With DFT (r2SCAN), we obtain for NaBC (Cmce) a G-modulus of 80 GPa and a modulus of elasticity in tension of 193 GPa.
With DFT (r2SCAN), we obtain for the (110) surface plane of MoPt2-type VPt₂ a surface energy γ of 2.1 J m-2.
Calculations on Li₄Rh₄Pd₈Ge₃Si₃ (C2/m) with r2SCAN+rVV10 yield a formation energy per atom of -0.7 eV atom⁻¹.
With DFT (r2SCAN), we obtain for the (011̄1) surface plane of Mn₂CoAs₃ (P3̄m1) a surface energy γ of 1.0 J m-2.
With DFT (r2SCAN), we obtain for the (110) surface of ScHfCN (P4/nmm) a surface energy γ of 1.6 J m-2.
With DFT (r2SCAN), we obtain for Mg3ZnO4 (Pmn21) a density ρ of 3.56 g/cm³, an energy relative to the most stable decomposition products of 82 meV per atom and a cohesive energy (E_coh) of 4.80 eV atom⁻¹.
Calculations on PdCu₂Zn₅ (I4/mmm) with DFT (r2SCAN) yield an average formation energy E_f for a vacancy set of 0.45 eV.
Calculations on ZrCoH₂ (Cmcm) with DFT (r2SCAN) yield a maximum on-site magnetic moment of 1.26 Bohr magnetons, a magnetisation μ0M of 0.00 T, an absolute DOS spin polarization at EF of 0.00 % and an energy of the lowest non-ferromagnetic order relative to the ferromagnetic state of -36 meV per magnetic atom.